With r²SCAN, we obtain for Sc$_4$GaS$_3$ (No. 221) (spin-orbit: if heavy) a line resistivity at 8 nm linewidth and 300 K (square cross-section, r2SCAN with any spin-orbit coupling correction) of 50.1 μΩ·cm.
Calculations on Cs$_2$SnTe$_3$ (No. 64) (temperature: 300) with Boltzmann equation in PET-MAD, on a structure that the potential relaxed and DFT didn't yield an average κ$_L$ at 300 K (MLIP, BTE) of 0.34 W/(m K), a phonon thermal conductivity in the direction of highest conductivity at 300 K from Boltzmann transport calculations with an ML potential of 0.39 W/(m K), a Boltzmann-transport lattice thermal conductivity κ$_l$ along the poorest-conducting direction at 300 K from a machine-learned force field of 0.30 W/(m K), a lattice thermal conductivity anisotropy ratio κ$_{max}$/κ$_{min}$ at 300 K (BTE, machine-learned potential) of 1.30, an average isotopically pure lattice thermal conductivity at 300 K (BTE, machine-learning potential) of 0.34 W/(m K) and a MLIP-predicted mean relative line width of the phonon modes at 300 K from the Peierls-Boltzmann equation of 4.59 %.
With r2SCAN+U, we obtain for Ba$_2$LaFeO$_6$ (No. 225) a density ρ of 6.33 g/cm3 and an energy relative to competing phases of 39 meV/atom.
Calculations on 3C-silicon carbide with a thermal average over PBEsol's bands (fitted to HSE06's) yield a conduction-band conductivity mass m*$_σ$ based on HSE06 band energies of 0.290 m_e.
Calculations on La$_3$Ge$_6$N$_{11}$ (No. 100) with r²SCAN yield a density ρ of 5.89 g/cm3, an energy relative to competing phases of -31 meV/atom and a cohesive energy (E$_{coh}$) of 5.09 eV/atom.
With Boltzmann equation in r2SCAN, we obtain for PrBiHf$_2$O$_7$ (No. 4) a r2SCAN coherence fraction κ$_C$/(κ$_P$ + κ$_C$) at 300 K of 44 %, a lattice thermal conductivity anisotropy ratio κ$_{max}$/κ$_{min}$ at 300 K (BTE, r2SCAN) of 1.70, a minimum over directions of the lattice thermal conductivity κ$_l$ at 300 K from r2SCAN Boltzmann transport of 1.03 W/(m K), an average frequency-normalised phonon broadening at 300 K at the r2SCAN level of 3.9 % and a lattice thermal conductivity (κ$_{xx}$ + κ$_{yy}$ + κ$_{zz}$)/3 at 300 K (r2SCAN, BTE) of 1.37 W/(m K).
Calculations on Ga$_5$Sb$_4$P (No. 82) (temperature: 300) with derived from AMSET without the carriers' screening of phonons (r2SCAN's bands fitted to HSE06's, with spin-orbit coupling), and from the phonons' Boltzmann equation (r2SCAN) yield a maximum p-type thermoelectric figure of merit at 900 K (κ$_L$ scaled from 300 K) of 0.69.
With r²SCAN, we obtain for a (10$\bar{1}$0) slab of WRe$_2$C$_2$ (No. 194) a vacuum work function of 5.11 eV.
Calculations on LiRu$_2$Os$_3$B$_9$ (No. 189) with r²SCAN yield a density ρ of 10.07 g/cm3, an energy relative to competing phases of 184 meV/atom, a cohesive energy (E$_{coh}$) of 6.40 eV/atom and a DOS at the Fermi level of 0.25 per eV per atom.
Calculations on Zn$_3$GaAl$_4$ (No. 166) with r²SCAN yield a root mean square Fermi velocity of 14.18 10⁵ m/s, an ω$_p$,a of 10.31 eV, a plasma frequency along the b axis of 10.31 eV and a ħω_p,c of 11.00 eV.
Calculations on tetragonal lithium metaborate with r2SCAN, of the electrons alone, at long wavelengths yield a birefringence Δn of 0.020 and a refractive index of 1.677.
With r²SCAN, we obtain for Be$_2$GeO$_4$ (No. 62) an enthalpy of formation of -2.40 eV/atom.
With r²SCAN, we obtain for NaLiBrCl (No. 160) a bulk modulus B$_0$ of 19 GPa.
Calculations on Ba3Zn2Ga4 (Cmmm) (spin-orbit: if heavy) with isotropic Eliashberg theory in r2SCAN yield an isotropic Eliashberg T$_c$ of 1.9 K.
With HSE06, we obtain for NbOF (No. 186) a calculated band gap of 1.91 eV.
Calculations on In4S3 (Pnnm) with DD-r2SCANH with spin-orbit coupling yield a bandgap difference (lowest direct − fundamental, DD-r2SCANH) of 0.00 eV.
With HSE06, we obtain for SiSeS (No. 14) an average in-plane hole effective mass (HSE06) of 2.82 m_e.
With r²SCAN, we obtain for Ba2InTaS6 (P21/c) a modulus of elasticity in shear of 28 GPa and an E of 73 GPa.
With r2SCAN+rVV10, we obtain for KBa3Bi3SnO12 (R-3m) a lowest of the three principal plasma energies of 2.08 eV, a middle principal plasma frequency normalised by the highest of 0.78, a solar absorptance α$_s$ (flat surface) of 70 %, a visible light transmittance of a film 200 nm thick of 16 %, a plasmonic figure of merit −ε′/ε″ at 555 nm of 0.00 and a R(555 nm) of 10 %.
Calculations on BaLaGa$_3$O$_7$ (No. 35) with Boltzmann equation in r2SCAN yield a r2SCAN BTE coherent share of κ$_{lat}$ at 300 K of 26.17 %, a lattice thermal conductivity anisotropy ratio κ$_{max}$/κ$_{min}$ at 300 K (BTE, r2SCAN) of 1.17, a smallest principal value of the lattice thermal conductivity tensor at 300 K calculated with the r²SCAN functional of 1.70 W/(m K), a ⟨Γ/ω⟩ (phonon BTE, r2SCAN, 300 K) of 3.75 % and a lattice thermal conductivity (κ$_{xx}$ + κ$_{yy}$ + κ$_{zz}$)/3 at 300 K (r2SCAN, BTE) of 1.83 W/(m K).
With r²SCAN, we obtain for Mg$_{10}$N (No. 166) a total magnetic moment per atom of 0.00 μB per atom.
Calculations on Ru$_2$Ir$_3$Be (No. 123) with r²SCAN yield a modulus of elasticity in shear of 213 GPa and an E of 527 GPa.
Calculations on a (01$\bar{1}$1) slab of Ba$_2$LaAs$_2$I (No. 164) with r²SCAN yield a surface energy per unit area of 0.49 J/m2.
Calculations on LuAP (LuAP) with Boltzmann equation in the hybrid HSE06 yield a HSE06 coherence fraction κ$_C$/(κ$_P$ + κ$_C$) at 300 K of 5.00 %, a max-to-min anisotropy ratio of the phonon thermal conductivity at 300 K from HSE06 BTE calculations of 1.13, a phonon thermal conductivity κ$_{ph}$ in the direction where it is lowest, from the Boltzmann equation with HSE06 at 300 K of 9.79 W/(m K), an average frequency-normalised phonon broadening at 300 K at the HSE06 level of 1.5 % and a HSE06-BTE ⟨κ$_l$⟩ at 300 K of 10.61 W/(m K). Experimentally, it has a thermal conductivity of 11 W/(m K) (perovskite, single crystal, 298 K, undoped, approximate average of literature data).
With rev-vdW-DF2, we obtain for Hg$_5$S$_4$O$_{14}$ (No. 5) a total magnetic moment per atom of 0.00 μB per atom.
Calculations on ZrSn$_2$Se$_4$ (No. 166) with r2SCAN+rVV10 yield a bulk modulus B$_0$ of 25 GPa.
With HSE06, we obtain for Mo5Si2N4Te6S2 (P3) a calculated band gap of 1.47 eV.
With r²SCAN, we obtain for Li$_3$Pd$_4$Al (No. 229) (spin-orbit: if heavy) a line resistivity at 8 nm linewidth and 300 K (square cross-section, r2SCAN with any spin-orbit coupling correction) of 22.3 μΩ·cm.
With r²SCAN, we obtain for Ta2WSi6 (C222) a volume per atom of 14.0 Å^3/atom.
With PBEsol, we obtain for FeRu$_5$B$_{12}$ (No. 189) an enthalpy of formation of -0.31 eV/atom.
Calculations on Sc3Si5 (Fdd2) with r²SCAN yield a middle principal plasma frequency normalised by the highest of 0.84, a solar absorptance α$_s$ (flat surface) of 43 %, a visible light transmittance of a film 10 nm thick of 19 %, a plasmonic figure of merit −ε′/ε″ at 633 nm of 0.00, a R(633 nm) of 54 % and a polarization-dependent reflectance difference (633 nm) of 1 points.
With r2SCAN+U, we obtain for Ni2FeF6 (Pbcn) a thermal-conductivity-weighted median phonon mean free path Λ$_{50}$ at 300 K (Boltzmann transport, r2SCAN with Hubbard U) of 19.9 nm and a four-phonon scattering fraction for heat-carrying modes at 300 K from the Boltzmann transport equation with r2SCAN+U of 8.0 %.